crystal & functional & excess volume per unit area [Å] & specific resistance γ$_R$ [fΩ m²] \\
\hline
Σ13(320) Mo grain boundary with C at interstitial site 1 & r²SCAN & 0.300 & 0.709 \\
coincidence site lattice boundary in copper (Σ27, (115) boundary plane) & r²SCAN & 0.174 & 0.082 \\
a Σ17(530) grain boundary in Cu with O in hole 3 & r²SCAN & 0.439 & 0.465 \\
Σ9(221) Rh grain boundary with the atom at the expanded site removed & r²SCAN & 0.363 & 0.439 \\
a Σ11(113) grain boundary in Rh with N in hole 1 & r²SCAN & 0.580 & 0.541 \\
a Σ3(112) grain boundary in W with H in hole 1 and N in hole 3 & r²SCAN & 0.634 & 1.879 \\
Σ11(332) grain boundary in W with B at interstitial site 2, C at interstitial site 3 and Si at the most open substitutional site & r²SCAN & 1.22 & 2.078 \\